Simulation summary

According to HSE06 on r2SCAN geometries, an O atom (bonded to 4 In; to 3 In without the defect; 3.59 Å from the defect) at an O vacancy holding one H (charge -1; as H on metal; the missing O was bonded to 3 In and 1 Zn; nearest metals In at 2.0 Å, In at 2.0 Å, Zn at 2.3 Å, In at 2.5 Å and In at 3.7 Å) in a-InGaZnO (In:Ga:Zn = 5:1:3) (remark: such values missed their lab check; a learned potential made the glass; it may ionize in a larger cell; metals trap two of the electrons, and in HSE06 such forms are almost never as stable as charge +1) has a ¹⁷O NMR quadrupolar coupling parameter C_Q of 3.35 MHz.
According to r²SCAN, a Bi atom occupying a Ti lattice site in Ti$_{3}$SiC$_{2}$ (space group No. 194) (lowest-energy inequivalent site) (remark: not checked against measurements) has a Bi impurity formation energy, referenced to bulk Bi and bulk Ti of 6.37 eV.
According to rev-vdW-DF2, an ordered monolayer of the thiol C6H6S (R-SH → RS* + ½ H2, R = phenyl) on (110) face of bare copper (Γ = 3.72 molecules nm⁻², 1/cell) (remark: not checked against measurements; without the metal adatoms that real thiolates bind; a thicker slab binds a little more weakly) has a monolayer formation energy per molecule from the uncoated substrate and the vapor (negative values favorable) of -1.83 eV and an area-normalised energy of reaction between the uncoated substrate and the vapour (negative when exothermic) of -6.8 eV/nm².
At the PBEsol on r2SCAN+rVV10 geometries level, a shorted capacitor of polar (Pca21) Hf0.5Zr0.5O2 (001) between Ti-ended TiN(111) electrodes (8 cation planes thick, ordered alloy, rock-salt TiN strained to fit the film, abrupt single-domain model, polarization counted from cubic fluorite, with Ta in place of all the outermost cations and 1/2 O added for each outermost cation at its top interface, polarized away from the top interface) (remark: not checked against measurements; the film became distorted at an interface; the reference film became distorted at an interface) shows a Δ(E$_{CBM}$ − E$_{F}$) at the top interface relative to the stoichiometric termination of 0.35 eV.